DFT results

La2ScInO6 (space group P2_1/c), +1.12% [010]/[001] shear strain by PBE -> electron effective mass m* 0.59 m_0